DFT results

1. cadmium tin phosphide chalcopyrite, carriers: electrons: PBEsol, with HSE06's band energies acoustic phonons' share of the electrons' resistance, to the nearest 5% 0.00 %, electrons' density-of-states mass on HSE06's bands 0.09 mₑ
2. InSiTe3 in P-31m, carriers: electrons: PBEsol, with HSE06's band energies acoustic phonons' share of the electrons' resistance, to the nearest 5% 10 %, electrons' density-of-states mass on HSE06's bands 1.02 mₑ